DFT results

Formula; Functional; Remark; Distance to the nearest Ir atom (at its lowest site) [Å]; Height above the clean surface's outermost atom (at its lowest site) [Å]; Bader charge (at its lowest site) [e]; Magnitude of its Hirshfeld spin moment (at its lowest site) [μB]
isolated Ir adatom on Ir(111) with 0.25 ML of Mn substituted into the surface layer; DFT-PBEsol; the added element's arrangement is assumed; 2.44; 1.79; -0.12; 0.52